{"compound": "zinc-blende InAs", "space_group": "F-43m", "system": "gold incorporated on the indium sublattice (Au_In), defect conc. 1E20/cm³, zero charge, 2 unpaired e⁻", "method": "r2SCAN + T-matrix and Boltzmann transport", "remark": "this method missed its lab check; leaves out scattering by the defect's spin or reorientation; the host's gap nearly or wholly closes in this functional; sensitive to a small gap between the defect's levels", "average mass-only phonon-defect scattering rate at 0.5 THz [ns⁻¹]": 0.037, "average mass-only phonon-defect scattering rate at 1 THz [ns⁻¹]": 1.8, "average mass-only phonon-defect scattering rate at 1.5 THz [ns⁻¹]": 22, "average mass-only phonon-defect scattering rate at 2 THz [ns⁻¹]": 9.5}
{"compound": "4H-SiC", "system": "barium incorporated on the carbon sublattice (Ba_C), 4H structure, defect on C_h with net charge +2 and 2 unpaired electrons, carrier scattering not included, 1e20 defects per cm³", "method": "r2SCAN + T-matrix and Boltzmann transport", "remark": "this method missed its lab check on dopants that give free carriers; leaves out scattering by the defect's spin or reorientation", "average mass-only phonon-defect scattering rate at 2 THz [ns⁻¹]": 2.0, "average mass-only phonon-defect scattering rate at 3 THz [ns⁻¹]": 17, "average mass-only phonon-defect scattering rate at 4 THz [ns⁻¹]": 160, "average mass-only phonon-defect scattering rate at 6 THz [ns⁻¹]": 230, "average mass-only phonon-defect scattering rate at 8 THz [ns⁻¹]": 73, "average mass-only phonon-defect scattering rate at 12 THz [ns⁻¹]": 77}